First-principles data

At the optB88-vdW//r²SCAN+rVV10 level, the reaction MoOCl4 → MoOCl3* + Cl* at a full inhibitor layer of ethanol (bound by EtOH → C2H5O* + ½ H2; 6.7 per nm²) on clean TiN(100) (supercell area of 1.78 nm²) (remark: not checked against measurements) shows a transition-state energy (relative to the separated reactants) of -0.82 eV and a shift of the transition-state energy by the inhibitor (inhibited less uninhibited surface, each at its best site) of 3.94 eV.
According to optB88-vdW//r²SCAN+rVV10, the reaction [C2H6N]* + AlMe3 → Me* + [C2H6N]AlMe2 (AlMe3 = trimethylaluminium) at a full inhibitor layer of bis(dimethylamino)dimethylsilane (bound by SiMe2(NMe2)2 → SiC4H12N* + C2H6N*; 1.3 per nm²) on pristine W(110) (supercell area of 1.48 nm²) (remark: not checked against measurements; from a constrained structure, not a true saddle) has a transition-state energy (relative to the separated reactants) of -0.52 eV.
At the rev-vdW-DF2 on r²SCAN+rVV10 geometries level, the reaction Si-F + HCl → Si-Cl + HF of one molecule with one Si-F bond in fluorosilicate glass (SiOF) with 7 atomic percent fluorine (model composition Si₃₆F₈O₆₈) (lowest obtained in a survey of bonds of the same type) (remark: barely checked against measurements; the glass is a bond-switching model; probably about 0.2 eV too low, to judge by coupled cluster on molecules) shows a transition-state energy (relative to the free gas and the empty glass) of 1.34 eV.
According to r²SCAN+rVV10, the reaction [C4H7O2]* + Hf(NMe2)4 → NMe2* + [C4H7O2]Hf(NMe2)3 (Hf(NMe2)4 = tetrakis(dimethylamido)hafnium) at a full inhibitor layer of butanoic acid (bound by nPrCOOH + NH2* → C4H7O2* + NH3; 4.3 per nm²) on amorphous Si3N4 with 4.3 NH2 and 4.3 NH per nm² (1.16 nm² cell) (remark: not checked against measurements; from a constrained structure, not a true saddle; its edge-sharing tetrahedra may be unusually reactive; one patch of a glass that a learned potential made; the slab has a lower form) has a transition-state energy (relative to the separated reactants) of 3.95 eV and an activation barrier (from the adsorbed state) of 4.69 eV.
At the HSE06-D3(BJ)//r²SCAN+rVV10 level, the reaction Ru(tmm)(CO)3 → Ru(tmm)(CO)2* + CO (Ru(tmm)(CO)3 = tricarbonyl(trimethylenemethane)ruthenium) at a full inhibitor layer of acetylacetone (enol) (bound by Hacac + OH* → C5H7O2* + H2O; 2.8 per nm²) on wurtzite CoO(0001) with 5.7 bridging OH per nm² (a model of cobalt's native oxide) (1.40 nm² cell) (remark: not checked against measurements; a higher saddle may lie on the way) shows a transition-state energy (relative to the separated reactants) of 2.31 eV, an activation barrier (from the adsorbed state) of 2.84 eV and a shift of the transition-state energy by the inhibitor (inhibited less uninhibited surface, each at its best site) of 1.12 eV.
According to r²SCAN+rVV10, the reaction O-H* + MoCl5 → O-MoCl4* + HCl at a full inhibitor layer of butanoic acid (bound by nPrCOOH + OH* → C4H7O2* + H2O; 3.4 per nm²), less one molecule per cell, on amorphous SiO2 with 4.1 OH per nm² (1.45 nm² cell) (remark: not checked against measurements; an unconfirmed saddle; one patch of a glass that a learned potential made; the slab has a lower form) has a transition-state energy (relative to the separated reactants) of -0.24 eV, an activation barrier (from the adsorbed state) of 0.95 eV and a shift of the transition-state energy by the inhibitor (inhibited less uninhibited surface, each at its best site) of 0.18 eV.
According to optB88-vdW//r²SCAN+rVV10, the reaction Ru(cymene)(chd) → C16H21Ru* + H* (by C-H scission; Ru(cymene)(chd) = (1,3-cyclohexadiene)(p-cymene)ruthenium) on native copper oxide modeled as Cu₂O(100) with 5.6 bridging OH nm⁻² (supercell area of 1.43 nm²) (remark: r2SCAN+rVV10 missed its lab check on barriers; a lower path may exist) has a transition-state energy (relative to the separated reactants) of 0.27 eV.
At the rev-vdW-DF2//r²SCAN+rVV10 level, the reaction MoCl5 → MoCl4* + Cl* at a full inhibitor layer of acetic acid (bound by AcOH + OH* → C2H3O2* + H2O; 4.1 per nm²) on amorphous TiO₂ with 4.1 OH/nm² (supercell area of 1.46 nm²) (remark: not checked against measurements; one patch of a glass that a learned potential made) shows a transition-state energy (relative to the separated reactants) of -0.31 eV, an activation barrier (from the adsorbed state) of 0.62 eV, a shift of the transition-state energy by the inhibitor (inhibited less uninhibited surface, each at its best site) of 0.80 eV and a reaction energy (from the separated reactants to the adsorbed products) of -0.51 eV.
According to optB88-vdW//r²SCAN+rVV10, the reaction Hf(NMe2)4 → C8H23HfN4* + H* (by C-H scission; Hf(NMe2)4 = tetrakis(dimethylamido)hafnium) at a full inhibitor layer of iodoethane (bound by EtI → C2H5* + I*; 2.7 per nm²) on bare Cu(111) (1.48 nm² cell) (remark: not checked against measurements; the inhibitors move aside, over an unknown barrier) has a transition-state energy (relative to the separated reactants) of 0.02 eV and an activation barrier (from the adsorbed state) of 0.90 eV.
At the rev-vdW-DF2//r²SCAN+rVV10 level, the reaction HfCl4 → HfCl3* + Cl* at a full inhibitor layer of bis(dimethylamino)dimethylsilane (bound by SiMe2(NMe2)2 → SiC6H17N2* + ½ H2; 0.7 per nm²) on pristine Co(0001) (supercell area of 1.47 nm²) (remark: not checked against measurements) shows a transition-state energy (relative to the separated reactants) of -1.80 eV, an activation barrier (from the adsorbed state) of 0.24 eV, a shift of the transition-state energy by the inhibitor (inhibited less uninhibited surface, each at its best site) of -0.06 eV and a reaction energy (from the separated reactants to the adsorbed products) of -2.08 eV.
At the r²SCAN+rVV10 level, the reaction Ru(dmbd)(CO)3 → C9H9O3Ru* + H* (by C-H scission; Ru(dmbd)(CO)3 = tricarbonyl(2,3-dimethylbutadiene)ruthenium) at a full inhibitor layer of trimethoxy(propyl)silane (bound by Si(nPr)(OMe)3 → SiC6H15O3* + ½ H2; 1.9 per nm²) on pristine Ru(0001) (supercell area of 1.57 nm²) (remark: not checked against measurements; an unconfirmed saddle; the inhibitors move aside, over an unknown barrier) shows a transition-state energy (relative to the separated reactants) of 0.92 eV, an activation barrier (from the adsorbed state) of 1.48 eV and a shift of the transition-state energy by the inhibitor (inhibited less uninhibited surface, each at its best site) of 4.77 eV.
According to rev-vdW-DF2//r²SCAN+rVV10, the reaction Ru(EtCp)2 → C14H17Ru* + H* (by C-H scission; Ru(EtCp)2 = bis(ethylcyclopentadienyl)ruthenium) at a full inhibitor layer of aniline (bound by aniline → C6H6N* + ½ H2; 2.6 per nm²) on pristine Mo(110) (supercell area of 1.54 nm²) (remark: not checked against measurements; an unconfirmed saddle) has a transition-state energy (relative to the separated reactants) of 1.91 eV, an activation barrier (from the adsorbed state) of 2.60 eV and a shift of the transition-state energy by the inhibitor (inhibited less uninhibited surface, each at its best site) of 4.61 eV.
At the optB88-vdW//r²SCAN+rVV10 level, the reaction Mo(CO)6 → Mo(CO)5* + CO at a full inhibitor layer of ethanol (bound by EtOH + OH* → C2H5O* + H2O; 5.4 per nm²) on amorphous Al2O3 with 7.2 OH per nm² (1.11 nm² cell) (remark: not checked against measurements; a higher saddle may lie on the way; a surface atom is drawn up, over an unknown barrier; an unconfirmed saddle; one patch of a glass that a learned potential made; the slab has a lower form) shows a transition-state energy (relative to the separated reactants) of 2.01 eV and an activation barrier (from the adsorbed state) of 2.77 eV.
According to r²SCAN+rVV10, the reaction Si-O + HF → Si-F + H-O of one molecule with one Si-O bond in Si₄₀O₄₀N₁₈C₁₀H₁₄ model of amorphous SiOCN with 11 at.% hydrogen (cleavage of one 1.64 Å bond chosen for a low-lying product, between an attacked Si bonded to 3 O and 1 C and a leaving O bridging 2 Si at an angle of 144°) (remark: barely checked against measurements; the glass is a bond-switching model; probably about 0.2 eV too low, to judge by coupled cluster on molecules) has a transition-state energy (relative to the free gas and the empty glass) of 0.84 eV and an activation barrier (from the molecule's lowest state beside the bond) of 0.51 eV.
At the r²SCAN+rVV10 level, the reaction HfCl4 → HfCl3* + Cl* at a full inhibitor layer of trimethoxy(propyl)silane (bound by Si(nPr)(OMe)3 → SiC6H15O3* + ½ H2; 1.8 per nm²) on pristine Pt(111) (supercell area of 1.67 nm²) (remark: not checked against measurements; the top may be a constrained point on the way into the layer) shows a transition-state energy (relative to the separated reactants) of -0.92 eV and a shift of the transition-state energy by the inhibitor (inhibited less uninhibited surface, each at its best site) of 0.76 eV.
At the rev-vdW-DF2 on r²SCAN+rVV10 geometries level, the reaction Si-O + NH3 → Si-NH2 + H-O of one molecule with one Si-O bond in P-doped silica glass (PSG, atomic P/Si = 1/8, Si₃₂P₄O₇₄ supercell) (single typical site: bond length 1.6 Å, Si under attack with 4 O neighbors, departing O with 2 Si neighbors and a bond angle of 161°) (remark: barely checked against measurements; the glass is a bond-switching model; probably about 0.2 eV too low, to judge by coupled cluster on molecules; the attacked bond doesn't fully break) shows a transition-state energy (relative to the free gas and the empty glass) of 1.92 eV and an activation barrier (from the molecule's lowest state beside the bond) of 2.29 eV.
At the HSE06-D3(BJ)//r²SCAN+rVV10 level, the reaction [C4H9O3P]H* + Hf(NMe2)4 → [C4H9O3P]Hf(NMe2)3* + HNMe2 (Hf(NMe2)4 = tetrakis(dimethylamido)hafnium) at a full inhibitor layer of butylphosphonic acid (bound by BuPO3H2 + H* → PC4H10O3* + H2; 5.1 per nm²), less one molecule per cell, on Si(100)-(2×1), with one H on each dimer atom (1.18 nm² cell) (remark: not checked against measurements) shows a transition-state energy (relative to the separated reactants) of 0.82 eV, an activation barrier (from the adsorbed state) of 1.51 eV, a reaction energy (from the separated reactants to the adsorbed products) of 0.01 eV and a reaction energy (from the separated reactants to the separated products) of -0.54 eV.
According to rev-vdW-DF2//r²SCAN+rVV10, the reaction O-H* + MoCp2H2 → O-MoH2(C5H5)* + CpH (MoCp2H2 = bis(cyclopentadienyl)dihydridomolybdenum) on hydroxylated m-ZrO₂(-111) with 4.5 bridging OH/nm² (supercell area of 1.33 nm²) (remark: r2SCAN+rVV10 missed its lab check on barriers) has a transition-state energy (relative to the separated reactants) of 0.70 eV.
According to HSE06-D3(BJ)//r²SCAN+rVV10, the reaction O-H* + MoCl5 → O-MoCl4* + HCl at a full inhibitor layer of 3-hexyne (bound by hexyne + H* → C6H11*; 2.5 per nm²), less one molecule per cell, on amorphous HfO₂ with 6.7 OH/nm² (supercell area of 1.19 nm²) (remark: not checked against measurements; from a constrained structure, not a true saddle; one patch of a glass that a learned potential made; the true top may be higher) has a transition-state energy (relative to the separated reactants) of -1.66 eV, an activation barrier (from the adsorbed state) of 0.51 eV and a shift of the transition-state energy by the inhibitor (inhibited less uninhibited surface, each at its best site) of 0.70 eV.
According to r²SCAN on r²SCAN+rVV10 geometries, the reaction B-O + HF → B-F + H-O of one molecule with one B-O bond in borosilicate glass with four B to 15 Si (modelled as Si30B8O72) (at one 1.37 Å bond picked for a low transition state, with the attacked B bonded to 3 O, and the leaving O to 1 B and 1 Si at an angle of 124° to the bond) (remark: barely checked against measurements; the glass is a bond-switching model; probably about 0.2 eV too low, to judge by coupled cluster on molecules) has a transition-state energy (relative to the free gas and the empty glass) of 0.43 eV and an activation barrier (from the molecule's lowest state beside the bond) of 0.88 eV.
At the PBE0-D3(BJ) on r²SCAN+rVV10 geometries level, the reaction Si-N + NH3 → Si-NH2 + H-N of one molecule with one Si-N bond in silicon-rich hydrogenated amorphous silicon nitride (SiN:H) with 13% H (modelled as Si52N56H16) (at one 1.75 Å bond picked for a low transition state, with the attacked Si bonded to 3 N and 1 Si, and the leaving N to 1 H and 2 Si at angles of 109° and 123° to the bond) (remark: barely checked against measurements; the glass is a bond-switching model; probably about 0.2 eV too low, to judge by coupled cluster on molecules; the attacked bond doesn't fully break) shows a transition-state energy (relative to the free gas and the empty glass) of 0.24 eV and an activation barrier (from the molecule's lowest state beside the bond) of 1.23 eV.
At the r²SCAN on r²SCAN+rVV10 geometries level, the reaction Al-O + NH3 → Al-NH2 + H-O of one molecule with one Al-O bond in glassy HfAl₂O₅ (one representative bond, d(Al–O) = 1.85 Å, forming ∠Al–O–Al = 100° and 131°, attacked Al bound to 5 O, leaving O to 3 Al) (remark: barely checked against measurements; a learned potential made the glass; other bonds change too; probably about 0.2 eV too low, to judge by coupled cluster on molecules; the search is unsure in glasses with a metal) shows a transition-state energy (relative to the free gas and the empty glass) of 2.89 eV.
According to r²SCAN+rVV10, the reaction RuCp2 → C10H9Ru* + H* (by C-H scission, with further changes of bonds; RuCp2 = bis(cyclopentadienyl)ruthenium) on bare TiSi₂ (C54) (001) (supercell area of 1.57 nm²) (remark: this method missed its lab check on barriers; a higher saddle may lie on the way; other bonds change too; the slab has a lower form) has a transition-state energy (relative to the separated reactants) of -1.92 eV.
According to rev-vdW-DF2//r²SCAN+rVV10, the reaction HfCl4 → HfCl3* + Cl* at a full inhibitor layer of bis(dimethylamino)dimethylsilane (bound by SiMe2(NMe2)2 + H* → SiC4H12N* + C2H7N; 1.9 per nm²), less one molecule per cell, on disordered RuO2 layer on Ru(0001), with 3.8 OH per nm² (a model of ruthenium's native oxide) (1.57 nm² cell) (remark: not checked against measurements; its electronic state is in doubt; one patch of a glass that a learned potential made) has a transition-state energy (relative to the separated reactants) of -1.70 eV, an activation barrier (from the adsorbed state) of 0.03 eV, a shift of the transition-state energy by the inhibitor (inhibited less uninhibited surface, each at its best site) of -0.06 eV and a reaction energy (from the separated reactants to the adsorbed products) of -2.63 eV.